Formula  Symmetry  Method  DOS within ~0.4 eV of EF [states/eV per atom]
Hf5C2N3  C2/m  PBE  0.220